Simulation summary

Compound & Space group & Case & Functional & Remark & Result & expt. \\
\hline
Mg2CdSn5Se8 & Pm & +0.8% biaxial strain in the (001) plane & rev-vdW-DF2 & - & cell parameter a 10.06 Å; b 4.169 Å; unit cell dimension c 11.26 Å; mass per unit volume 5.136 g/cm3; mean nearest-neighbour distance 2.698 Å; shortest Cd–neighbor distance in the first coordination shell 2.599 Å & - \\
rhombohedral GaBN$_{2}$ & R3m & at 20 GPa & GW (G0W0 from PBE) & - & computed band-gap energy 4.03 eV & - \\
rhombohedral Sn$_{4}$GeSTe$_{4}$ & R3m & - & PET-OMat-S (machine-learned potential) & - & formation energy per atom -0.26 eV atom⁻¹ & - \\
cubic Ni & Fm$\bar{3}$m & - & GGA-PBEsol & doubtful & C$_{11}$ 323.4 GPa & C11 = 250 GPa (rounded values) \\